DFT results

Crystal & Symmetry & Theory & Remark & Result \\
\hline
Ba$_{4}$Zn$_{2}$BiAsSb$_{2}$ & Pm, monoclinic & DFT-r2SCAN & doubtful & directional harmonic mean hole mass ⟨1/m$_{h}$*⟩⁻¹ 0.364 m₀ \\
CdGaAsS & R3m, rhombohedral & HLE16 & - & directional harmonic mean hole mass ⟨1/m$_{h}$*⟩⁻¹ 0.194 m₀ \\
Ca$_{4}$Po$_{3}$S & Pm$\bar{3}$m, cubic & PBEsol+SOC & - & directional harmonic mean hole mass ⟨1/m$_{h}$*⟩⁻¹ 0.164 m₀ \\
YLiO$_{2}$ & R$\bar{3}$m, rhombohedral & DFT-PBEsol & - & directional harmonic mean hole mass ⟨1/m$_{h}$*⟩⁻¹ 1.316 m₀; elastic constant C$_{11}$ 194.2 GPa; elastic constant C$_{12}$ 58.57 GPa; elastic constant C$_{13}$ 48.25 GPa; elastic constant C$_{33}$ 224.8 GPa \\
CaO6PbSnSr & Pc, No. 7 & r2SCAN+rVV10 & - & directional harmonic mean hole mass ⟨1/m$_{h}$*⟩⁻¹ 2.964 m₀; mixing enthalpy with respect to P21/c Sr$_{2}$PbSnO$_{6}$ and P21/c Ca$_{2}$PbSnO$_{6}$ 7.613 meV per atom \\
HgZn2S3 & R3m & DFT (LDA) & - & directional harmonic mean hole mass ⟨1/m$_{h}$*⟩⁻¹ 0.330 m₀; polycrystalline shear modulus in the Voigt-Reuss-Hill approximation 24.87 GPa; polycrystalline Young's modulus (Hill) 67.07 GPa; elastic constant C$_{11}$ 104.8 GPa; elastic constant C$_{12}$ 55.54 GPa \\
BaPb$_{2}$SrO$_{4}$ & Cmmm, orthorhombic & LDA (VWN) & doubtful & directional harmonic mean hole mass ⟨1/m$_{h}$*⟩⁻¹ 0.141 m₀ \\
Na$_{2}$TaBiO$_{6}$ & R3, rhombohedral & DFT-PBEsol & - & directional harmonic mean hole mass ⟨1/m$_{h}$*⟩⁻¹ 3.735 m₀; polycrystalline shear modulus in the Voigt-Reuss-Hill approximation 67.25 GPa; polycrystalline Young's modulus (Hill) 171.9 GPa; elastic constant C$_{11}$ 235.9 GPa; elastic constant C$_{12}$ 69.65 GPa \\
LiCuGa$_{2}$SeS$_{3}$ & P1, triclinic & rMS-RPBEl & - & directional harmonic mean hole mass ⟨1/m$_{h}$*⟩⁻¹ 0.719 m₀ \\
CaWS$_{4}$ & I4$_{1}$/a, tetragonal & DFT-PBEsol & - & directional harmonic mean hole mass ⟨1/m$_{h}$*⟩⁻¹ 1.153 m₀; polycrystalline shear modulus in the Voigt-Reuss-Hill approximation 13.23 GPa; polycrystalline Young's modulus (Hill) 35.92 GPa; elastic constant C$_{11}$ 70.19 GPa; elastic constant C$_{12}$ 33.82 GPa \\
MgIn2Cl4 & C2/m & DFT-r2SCAN & - & directional harmonic mean hole mass ⟨1/m$_{h}$*⟩⁻¹ 1.144 m₀; Γ-point frequency of the computational cell's topmost phonon branch 291.9 1/cm \\
K$_{3}$TaSe$_{3}$S & Cm, monoclinic & DFT-r2SCAN & - & directional harmonic mean hole mass ⟨1/m$_{h}$*⟩⁻¹ 1.445 m₀ \\
CuAgBi$_{2}$O$_{4}$ & C2/m, monoclinic & DFT-PBEsol & doubtful & directional harmonic mean hole mass ⟨1/m$_{h}$*⟩⁻¹ 1.912 m₀ \\
Ba$_{2}$LaO$_{3}$F & P4/nmm, tetragonal & DFT-r2SCAN & doubtful & directional harmonic mean hole mass ⟨1/m$_{h}$*⟩⁻¹ 1.270 m₀ \\
Al$_2$LuO$_6$Y & R-3, #148 & DFT-r2SCAN & - & directional harmonic mean hole mass ⟨1/m$_{h}$*⟩⁻¹ 1.318 m₀ \\
ordered In$_{0.5}$Al$_{0.5}$N & P3m1, trigonal & DFT-PBEsol & - & directional harmonic mean hole mass ⟨1/m$_{h}$*⟩⁻¹ 0.401 m₀ \\
NaPS$_{2}$ & C2/c, monoclinic & N12 & - & directional harmonic mean hole mass ⟨1/m$_{h}$*⟩⁻¹ 1.384 m₀ \\
La$_{2}$Si$_{2}$O$_{7}$ & C2/m, monoclinic & DFT-PBEsol & doubtful & directional harmonic mean hole mass ⟨1/m$_{h}$*⟩⁻¹ 1.272 m₀ \\
OsIn$_{3}$ & P4$_{2}$/mnm, tetragonal & DFT (LDA) & - & directional harmonic mean hole mass ⟨1/m$_{h}$*⟩⁻¹ 0.353 m₀ \\
CsScO2 & P63/mmc & DFT-PBEsol & - & directional harmonic mean hole mass ⟨1/m$_{h}$*⟩⁻¹ 0.996 m₀; polycrystalline shear modulus in the Voigt-Reuss-Hill approximation 54.19 GPa; polycrystalline Young's modulus (Hill) 138.3 GPa; elastic constant C$_{11}$ 221.5 GPa; elastic constant C$_{12}$ 70.34 GPa \\
ordered Rb$_{0.8}$Na$_{0.2}$H & R$\bar{3}$m, rhombohedral & DFT-r2SCAN & - & directional harmonic mean hole mass ⟨1/m$_{h}$*⟩⁻¹ 1.601 m₀ \\
CaCdZn2Te4 & P-4m2 & DFT-r2SCAN & - & directional harmonic mean hole mass ⟨1/m$_{h}$*⟩⁻¹ 0.774 m₀ \\
Cu2Al2STe3 & C2 & r2SCAN+D3(BJ)-ATM & - & directional harmonic mean hole mass ⟨1/m$_{h}$*⟩⁻¹ 0.358 m₀ \\
Ba$_{2}$MgCdZn$_{2}$Se$_{6}$ & C2/m, monoclinic & DFT (LDA) & doubtful & directional harmonic mean hole mass ⟨1/m$_{h}$*⟩⁻¹ 0.431 m₀ \\
MgPo & F$\bar{4}$3m, cubic & r2SCAN+rVV10+SOC & - & directional harmonic mean hole mass ⟨1/m$_{h}$*⟩⁻¹ 0.172 m₀ \\
ScBiAs$_{2}$O$_{8}$ & Pnc2, orthorhombic & DFT-r2SCAN & - & directional harmonic mean hole mass ⟨1/m$_{h}$*⟩⁻¹ 0.916 m₀; Γ-point frequency of the computational cell's topmost phonon branch 846.0 1/cm; mixing enthalpy with respect to Pbcn BiAsO$_{4}$ and Pbcn ScAsO$_{4}$ 26.28 meV per atom \\
CaZn$_{4}$Te$_{5}$ & I$\bar{4}$m2, tetragonal & DFT-PBEsol & - & directional harmonic mean hole mass ⟨1/m$_{h}$*⟩⁻¹ 0.574 m₀ \\
YInN$_{2}$ & I$\bar{4}$2d, tetragonal & mTASK & doubtful & directional harmonic mean hole mass ⟨1/m$_{h}$*⟩⁻¹ 2.117 m₀ \\
Li$_2$RbSb & Amm2, #38 & WC & doubtful & directional harmonic mean hole mass ⟨1/m$_{h}$*⟩⁻¹ 0.431 m₀ \\
KCaI$_{3}$ & R$\bar{3}$, rhombohedral & DFT-PBEsol & doubtful & directional harmonic mean hole mass ⟨1/m$_{h}$*⟩⁻¹ 1.014 m₀ \\
CsKLi$_{2}$Se$_{2}$ & P4mm, tetragonal & DFT-PBEsol & - & directional harmonic mean hole mass ⟨1/m$_{h}$*⟩⁻¹ 0.873 m₀; polycrystalline shear modulus in the Voigt-Reuss-Hill approximation 11.67 GPa; polycrystalline Young's modulus (Hill) 29.17 GPa; elastic constant C$_{11}$ 45.22 GPa; elastic constant C$_{12}$ 8.47 GPa \\
ordered Mg$_{0.8}$Zn$_{0.2}$O & Immm, orthorhombic & MS2 & doubtful & directional harmonic mean hole mass ⟨1/m$_{h}$*⟩⁻¹ 2.062 m₀ \\